Relaxed structures from a DFT study of these cases:
- MoCl5 adsorbed on a full inhibitor layer of ethanol (bound by EtOH + OH* → C2H5O* + H2O; 3.4 per nm²) on amorphous WO3 with 4.1 OH per nm² (a model of tungsten's native oxide)
- the reaction MoCl5 → MoCl4* + Cl* at a full inhibitor layer of ethanol (bound by EtOH + OH* → C2H5O* + H2O; 3.4 per nm²) on amorphous WO3 with 4.1 OH per nm² (a model of tungsten's native oxide)
- the reaction O-H* + MoCl5 → O-MoCl4* + HCl at a full inhibitor layer of ethanol (bound by EtOH + OH* → C2H5O* + H2O; 3.4 per nm²) on amorphous WO3 with 4.1 OH per nm² (a model of tungsten's native oxide)
- the reaction [C2H5O]* + MoCl5 → Cl* + [C2H5O]MoCl4 at a full inhibitor layer of ethanol (bound by EtOH + OH* → C2H5O* + H2O; 3.4 per nm²) on amorphous WO3 with 4.1 OH per nm² (a model of tungsten's native oxide)
- MoCl5 adsorbed on a full inhibitor layer of ethanol (bound by EtOH + OH* → C2H5O* + H2O; 3.4 per nm²), less one molecule per cell, on amorphous WO3 with 4.1 OH per nm² (a model of tungsten's native oxide)
- the reaction MoCl5 → MoCl4* + Cl* at a full inhibitor layer of ethanol (bound by EtOH + OH* → C2H5O* + H2O; 3.4 per nm²), less one molecule per cell, on amorphous WO3 with 4.1 OH per nm² (a model of tungsten's native oxide)
- the reaction O-H* + MoCl5 → O-MoCl4* + HCl at a full inhibitor layer of ethanol (bound by EtOH + OH* → C2H5O* + H2O; 3.4 per nm²), less one molecule per cell, on amorphous WO3 with 4.1 OH per nm² (a model of tungsten's native oxide)
- the reaction [C2H5O]* + MoCl5 → Cl* + [C2H5O]MoCl4 at a full inhibitor layer of ethanol (bound by EtOH + OH* → C2H5O* + H2O; 3.4 per nm²), less one molecule per cell, on amorphous WO3 with 4.1 OH per nm² (a model of tungsten's native oxide)

They can include metastable forms and reference structures, such as a clean host or a free molecule. Learned potentials proposed many of the starting structures, and made any amorphous part.

A slab (C8Cl4H21MoO75W24, net moment 1 μB), relaxed in r2SCAN+rVV10 with the first 41 atoms held:
133
Lattice="13 0 0 -6.5 11.2583 0 0 0 30" pbc="T T F"
O 9.265 6.312 6
O 4.03 7.802 6.834
O 5.083 1.396 6.901
O 6.802 7.093 6.995
W 8.525 6.497 7.505
O 9.619 2.319 7.848
W 5.19 7.299 7.954
O -4.59 11.031 8.09
O 8.461 4.839 8.161
O -3.351 7.589 8.39
W 5.209 1.922 8.495
O -0.436 8.037 8.541
O 4.078 3.421 8.591
O 6.772 2.964 8.651
O 0 2.267 8.779
O 4.562 5.848 8.786
O 1.914 5.646 9.039
W 8.707 3.062 9.056
O 5.324 8.605 9.173
O 6.236 0.538 9.312
O -2.498 9.727 9.434
O 3.776 1.086 9.534
O 7.17 6.813 9.628
W -1.751 8.041 9.59
W 3.143 4.679 9.686
W -3.952 10.958 9.659
O -5.116 9.355 10.006
O -2.032 6.262 10.066
O 8.383 1.628 10.191
O 9.856 3.882 10.182
O 2.038 3.284 10.321
W 0.402 2.379 10.408
O 1.269 0.734 10.642
W 6.707 8.163 10.662
O -0.513 4.042 10.75
W 7.045 0.512 11.014
O 11.819 1.503 11.228
O 2.555 7.682 11.188
O 1.342 10.29 11.179
O 3.686 5.254 11.291
O -0.996 8.367 11.286
O 5.695 9.823 11.319
W -1.938 4.941 11.453
O 5.269 7.278 11.635
O 5.358 0.151 11.72
O -3.516 10.381 11.761
O 9.236 5.725 11.985
O 7.739 7.862 12.187
W 5.135 11.23 12.22
W 3.582 7.031 12.352
O 7.2 1.661 12.514
O -0.999 6.102 12.468
O 3.219 1.681 12.628
O 3.483 10.949 12.686
O 10.623 3.749 12.786
W 3.875 0.14 12.92
O 0.64 2.879 12.924
W -0.723 8.126 13.183
O 1.02 8.665 13.267
W 8.732 6.748 13.364
O -2.731 7.655 13.436
O 2.307 6.054 13.484
O 3.619 8.402 13.581
O -1.381 9.655 13.661
O 6.131 11.221 13.672
O 7.199 5.861 14.011
O 4.565 5.671 14.133
O 5.272 0.857 14.21
W 6.782 1.824 14.369
O 8.599 2.764 14.384
O 6.022 3.417 14.417
W 2.35 9.716 14.384
O 1.414 11.224 14.357
O -3.737 10.868 14.489
W 0.689 3.285 14.604
O 9.61 5.385 14.568
O 10.93 1.748 14.691
W 10.114 3.632 14.696
O 2.602 3.535 14.866
O -0.95 4.039 14.865
O -0.552 7.307 14.908
O 8.18 8.152 14.856
W 3.045 5.35 15.076
H 0.398 5.923 15.204
O 3.94 10.433 15.301
O 1.039 5.191 15.41
O 0.422 1.788 15.531
W 6.241 5.284 15.532
W -4.675 9.765 15.588
W 11.736 0.441 15.661
O 1.749 8.971 15.788
H -2.275 7.092 16.012
H -1.573 8.721 16.004
C -1.339 7.655 16.067
O 6.699 10.426 16.092
O 7.024 1.613 16.194
O 3.105 6.691 16.307
O 6.002 6.784 16.335
O 4.477 4.46 16.408
O 10.101 3.604 16.532
O 7.445 4.527 16.489
H 8.77 0.66 16.681
Cl 4.037 1.393 16.783
O -3.752 9.585 17.009
C 7.892 1.078 17.179
H 4.776 8.574 17.22
O 11.355 0.893 17.257
C -0.581 7.357 17.338
H -0.322 6.3 17.414
H 0.333 7.948 17.379
H 0.303 10.489 17.353
H -1.224 4.107 17.571
H -2.546 5.301 17.58
H 3.155 9.232 17.556
C -2.311 4.233 17.653
C 3.309 7.076 17.674
H 8.222 1.92 17.793
C 3.877 8.465 17.822
Mo 4.09 3.248 17.928
C 7.181 0.025 17.999
Cl 2.028 4.147 18.107
H 4.01 6.344 18.084
H 2.347 6.968 18.179
H -1.212 7.62 18.189
H 6.35 0.452 18.564
H 1.387 10.845 18.708
C 10.158 3.641 18.935
H 4.152 8.593 18.872
H 10.386 2.577 18.984
H 9.079 3.789 18.999
Cl 5.869 4.141 18.962
H -2.373 4.14 19.785
Cl 3.645 2.158 19.921

A slab (C8Cl4H21MoO75W24, net moment 1 μB), relaxed in r2SCAN+rVV10 with the first 41 atoms held:
133
Lattice="13 0 0 -6.5 11.2583 0 0 0 30" pbc="T T F"
O 9.265 6.312 6
O 4.03 7.802 6.834
O 5.083 1.396 6.901
O 6.802 7.093 6.995
W 8.525 6.497 7.505
O 9.619 2.319 7.848
W 5.19 7.299 7.954
O -4.59 11.031 8.09
O 8.461 4.839 8.161
O -3.351 7.589 8.39
W 5.209 1.922 8.495
O -0.436 8.037 8.541
O 4.078 3.421 8.591
O 6.772 2.964 8.651
O 0 2.267 8.779
O 4.562 5.848 8.786
O 1.914 5.646 9.039
W 8.707 3.062 9.056
O 5.324 8.605 9.173
O 6.236 0.538 9.312
O -2.498 9.727 9.434
O 3.776 1.086 9.534
O 7.17 6.813 9.628
W -1.751 8.041 9.59
W 3.143 4.679 9.686
W -3.952 10.958 9.659
O -5.116 9.355 10.006
O -2.032 6.262 10.066
O 8.383 1.628 10.191
O 9.856 3.882 10.182
O 2.038 3.284 10.321
W 0.402 2.379 10.408
O 1.269 0.734 10.642
W 6.707 8.163 10.662
O -0.513 4.042 10.75
W 7.045 0.512 11.014
O 11.819 1.503 11.228
O 2.555 7.682 11.188
O 1.342 10.29 11.179
O 3.686 5.254 11.291
O -0.996 8.367 11.286
O 5.708 9.827 11.361
W -1.934 4.976 11.47
O 5.245 7.32 11.631
O 5.352 0.201 11.744
O -3.509 10.393 11.766
O 9.266 5.684 11.994
O 7.743 7.816 12.174
W 5.105 11.238 12.23
W 3.577 7.07 12.393
O 7.219 1.681 12.492
O -0.992 6.133 12.453
O 3.137 1.67 12.667
O 3.441 11.013 12.682
W 3.852 0.149 12.943
O 10.751 3.782 12.883
W -0.715 8.177 13.204
O -2.738 7.706 13.341
O 1.017 8.758 13.271
W 8.777 6.737 13.38
O 2.186 6.168 13.545
O 3.581 8.484 13.567
O 12.556 0.063 13.701
O -1.392 9.707 13.67
O 4.493 5.823 13.966
O 7.175 5.859 13.959
O 5.254 0.929 14.228
W 6.756 1.893 14.312
O 8.597 2.902 14.333
O 6.043 3.489 14.256
O 7.903 0.077 14.392
W 2.301 9.792 14.399
O 2.022 3.65 14.491
O -3.757 10.847 14.506
O 9.646 5.438 14.56
W 10.148 3.62 14.724
O 10.886 1.832 14.897
O -0.621 7.403 14.89
O 8.233 8.12 14.871
O -0.753 4.062 15.079
W 2.853 5.433 15.117
W 5.934 5.457 15.28
O 3.904 10.473 15.3
W -4.694 9.744 15.604
O 0.312 1.654 15.669
W 11.723 0.413 15.773
W 0.747 3.416 15.753
O 1.664 9.1 15.809
O 4.257 4.591 15.972
H -2.304 7.008 15.982
H -1.739 8.691 16.022
O 5.915 6.934 16.123
O 3.086 6.952 16.113
C -1.42 7.645 16.057
O 6.627 10.315 16.065
O 6.997 1.843 16.19
O 1.485 5.04 16.444
H -0.463 10.582 16.383
O 9.973 3.787 16.545
H 6.992 3.537 16.554
O 6.933 4.518 16.552
H 8.225 0.387 16.966
O -3.81 9.584 17.048
C 7.276 0.874 17.208
Cl 2.62 2.33 17.336
C -0.644 7.367 17.318
C -0.356 11.14 17.313
O 11.324 0.759 17.39
H 9.386 5.547 17.366
H -0.301 6.334 17.354
H 0.224 8.022 17.379
H 5.201 0.386 17.533
C 3.205 7.083 17.541
H 4.711 8.61 17.458
O -0.049 3.345 17.736
C 9.947 4.654 17.668
H 3.062 9.236 17.686
H -2.021 4.934 17.894
H 3.868 6.274 17.869
C 3.75 8.432 17.938
H 2.21 6.896 17.952
H 7.409 1.434 18.136
H -0.144 10.431 18.115
H -1.295 7.56 18.174
H 8.246 3.768 18.64
C 9.3 3.956 18.84
H 9.811 3.016 19.047
H 3.9 8.431 19.02
Mo 0.853 2.674 19.066
Cl 1.032 0.468 19.487
H 9.375 4.59 19.724
Cl 2.3 4.062 20.1
Cl -0.718 2.969 20.696
